DFT results

## monoclinic ZrO2 (P2_1/c), F–Y defect pair (F_O–Y_Zr), charge 0, on the O site with 3 Zr at 2.05 to 2.16 Å, atom: Y with 6 O at 2.16 to 2.34 Å and 1 F at 2.24 Å, part of the defect
r2SCAN ΔSCF results
remark: such values missed their lab check, which had only other elements
core-level Y 3d binding-energy shift (relative to Y on Zr's site at charge -1): 0.49 eV
initial-state part of the Y 3d shift (relative to Y on Zr's site at charge -1): 0.44 eV
final-state (screening) part of the Y 3d shift (relative to Y on Zr's site at charge -1): 0.05 eV

## alpha-quartz GeO2, Al–Y defect pair (Al_Ge–Y_Ge), charge 0, atom: Y with 7 O at 2.05 to 2.64 Å, part of the defect
PBEsol ΔSCF on r2SCAN geometries results
remark: such values missed their lab check, which had only other elements
core-level Y 3d binding-energy shift (relative to Y on Ge's site at charge -1): 1.42 eV

## romarchite (SnO), Y–Y defect pair (Y_Sn–Y_Sn), charge +2, atom: Y with 5 O at 2.12 to 2.25 Å, part of the defect
HSE06 ΔSCF on r2SCAN geometries results
remark: such values missed their lab check, which had only other elements
core-level Y 3d binding-energy shift (relative to Y on Sn's site at charge +1): -0.59 eV

## ZrSiO4 (I41/amd), Y on Zr's site next to interstitial H, charge 0, atom: Y with 8 O at 2.20 to 2.52 Å, part of the defect
r2SCAN ΔSCF results
remark: such values missed their lab check, which had only other elements
core-level Y 3d binding-energy shift (relative to Y on Zr's site at charge -1): 0.48 eV
initial-state part of the Y 3d shift (relative to Y on Zr's site at charge -1): 0.47 eV
final-state (screening) part of the Y 3d shift (relative to Y on Zr's site at charge -1): 0.01 eV

## wurtzite AlN, Y–H defect pair (Y_Al–H_i), charge -1, atom: Y with 1 H at 1.96 Å and 5 N at 2.18 to 2.92 Å, part of the defect
HSE06 ΔSCF on r2SCAN geometries results
remark: such values missed their lab check, which had only other elements
core-level Y 3d binding-energy shift (relative to Y on Al's site at charge 0): -0.91 eV

## ordered Hf0.5Zr0.5O2 (Pc), N–Y defect pair (N_O–Y_Zr), polar orthorhombic phase, Hf and Zr in alternate (001) planes, charge +2, on the O site with 2 Hf at 2.04 to 2.13 Å and 1 Zr at 2.17 Å, atom: Y with 7 O at 2.14 to 2.98 Å, part of the defect
PBEsol ΔSCF on r2SCAN geometries results
remark: such values missed their lab check, which had only other elements
core-level Y 3d binding-energy shift (relative to Y on Hf's site at charge -1): 0.71 eV